DFT results

We ran r²SCAN ΔSCF on the B-Mg pair (B(N)–Mg(B)) in h-boron nitride (P6₃/mmc) (at the measured lattice, charge +1, atom: Mg with 5 N at 2.26 to 2.69 Å and 7 B at 2.30 to 2.68 Å, part of the defect) (remark: such values missed their lab check, which had only other elements; the frozen core may make Mg's shifts 10 to 20% too large) and found that its initial-state contribution to the Mg 2p core-level shift relative to substitutional Mg on the B site in charge state -1 is 5.19 eV.